First-principles data

DFT-r2SCAN predicts that In on Si's site next to In on Si's site in diamond cubic Si (Fd-3m) (in its lowest form at each charge) has a relaxation volume in charge state 0 of 22.6 Å^3, a slope of the defect formation energy versus biaxial strain in the (001) plane (tensile positive) for charge state 0 of -173 meV/%, a strain derivative of the defect formation energy for uniaxial stress along [110] (tensile strain positive), charge state 0, minimum over defect orientations of -137 meV/% and a highest slope of formation energy vs. tensile strain among defect orientations, uniaxial stress along [110], charge 0 of -25 meV/%. DFT-HSE06 gives B on Si's site next to Sc on Si's site in 4H-SiC (P63mc) (in its lowest form at each charge) (remark: not checked against measurements) a relaxation volume in charge state 0 of -0.4 Å^3, a slope of the defect formation energy versus biaxial strain in the (001) plane (tensile positive) for charge state 0 of 28 meV/%, a strain derivative of the defect formation energy for uniaxial stress along [100] (tensile strain positive), charge state 0, minimum over defect orientations of -98 meV/% and a highest slope of formation energy vs. tensile strain among defect orientations, uniaxial stress along [100], charge 0 of 139 meV/%. DFT-r2SCAN gives C on O's site next to Nb on Hf's site in monoclinic HfO2 (P21/c) (in its lowest form at each charge) (remark: not checked against measurements) an Ω_rel for q = -2 with EF at the valence-band maximum of 7.8 Å^3 and a relaxation volume of the defect with charge -2, electron chemical potential at the CBM of 6.0 Å^3.